Computed values

Q: What does r2SCAN give for SnK4Se4 (space group Pnma)?
A: The theoretical density is 3.10 g/cm^3, the E_hull (compound itself excluded from the hull) is -35 meV per atom and the cohesive energy is 3.08 eV atom⁻¹.
Experiment gives SnK4Se4 (orthorhombic) a density of 3.13 g/cm³ (single crystal, calculated from X-ray cell).